First-principles data

compound, theory, remark, log10(k∞/cm³ molecule⁻¹ s⁻¹) at 100 °C, log10(k∞/cm³ molecule⁻¹ s⁻¹) at 200 °C, log10(k∞/cm³ molecule⁻¹ s⁻¹) at 300 °C, log10(k∞/cm³ molecule⁻¹ s⁻¹) at 400 °C
gas-phase ligand exchange via proton transfer HfI4 + (CH3)3CNH2 → Hf((CH3)3CNH)I3 + HI, transition-state theory with Eckart tunneling on PW6B95-D3(BJ)//ωB97X-D3(BJ), the same calculation in ωB97M-V missed its lab check on rates, -22.0, -20.5, -19.5, -18.8
gas-phase conversion of VCl4 to V(CH3O)Cl3 via protonolysis by CH3OH with release of HCl, transition-state theory with Eckart tunneling on r²SCAN-D4//ωB97X-D3(BJ), the same calculation in ωB97M-V missed its lab check on rates, -14.2, -14.0, -13.8, -13.7